Simulation summary

When Mg3S2Se [Cc, #9] is calculated with DFT (r2SCAN), the formation energy is -1.59 eV per atom.